Formula; System; Theory; Remark; Solution energy (taking up bixbyite Dy2O3 and giving off rutile TiO2) [eV per Dy]; ΔE_vac(doped) − ΔE_vac(undoped) with ΔE_vac taken as dopant-side face minus far face [eV]
free-standing slab model of the anatase (I41/amd) TiO2 (101) surface containing 6 cation layers; 2×1 cell, bare, doped with 2 Dy for Ti and 1 O vacancy per 39 Å² cell, dopants in the outermost cation layer; LDA on r2SCAN+rVV10 geometries; not checked against measurements; 0.760; -1.18